monoclinic CaC2N2Se2 (No. 15) by DFT-HSE06 → energy of formation -0.29 eV per atom
rhombohedral CaNi2Al (No. 166) by rSCAN → energy of formation -0.37 eV per atom
tetragonal Au2PdIn (No. 139) by optB88-vdW → energy of formation -0.25 eV per atom
monoclinic Ge2STeSe2 (No. 8) by BEEF-vdW (remark: doubtful: it relaxed to a cell whose proportions differ from the given one's by over 8%) → energy of formation -0.21 eV per atom
cubic Sc4As3Se (No. 221) by r2SCAN+SOC → energy of formation -1.72 eV per atom
NaHgBiS4 (I-4) by DFT-r2SCAN → energy of formation -0.29 eV per atom
tetragonal Ti3WRu2 (No. 123) by r2SCAN+SOC → energy of formation -0.54 eV per atom
tetragonal MgMoAu2 (No. 123) by DFT (LDA) → energy of formation -0.14 eV per atom